Computed values

Cd$_{2}$Zn$_{3}$S$_{2}$Se$_{3}$ (space group R3m, no. 160), (11$\bar{2}$0) surface, 8.0-Å-thick slab
functional: Stillinger-Weber (force field)
surface energy: 0.9 J/m²

Ga3AlP2Sb2 (space group P3m1), neutral P-on-Al antisite, 32-atom cell
functional: r²SCAN
mean outward shift of the defect site's first shell of neighbours: 0.016 Å
largest shift of a host atom: 0.115 Å

Ti3VC2N2 (space group C2/m), (010) surface, 6.0 Å film
functional: r2SCAN+D3(BJ)
surface energy: 3.5 J/m²

Ni$_{5}$Sn$_{7}$ (space group I4mm, no. 107)
functional: SG4
density of states within about 0.4 eV of the Fermi level: 0.445 states/eV per atom

Pt$_{3}$Cu$_{4}$ (space group R3, no. 146)
functional: WC
density of states within about 0.4 eV of the Fermi level: 0.716 states/eV per atom

AuCoS2 (space group P2/c), (010) surface, 16.6 Å film
functional: HSEsol
calculated band gap: 0.6 eV

K$_{2}$Pd$_{3}$Te$_{4}$ (space group Fmmm, no. 69)
functional: GGA-PBEsol
bulk modulus: 19 GPa

MgZnO$_{2}$ (space group C222, no. 21), substitutional aluminum impurity at the zinc site (Al$_\text{Zn}$) (site 2 of 2), 1/12 substitution
functional: optB86b-vdW
remark: doubtful: it includes the strain energy of another functional's geometry
substitution energy: -2.7 eV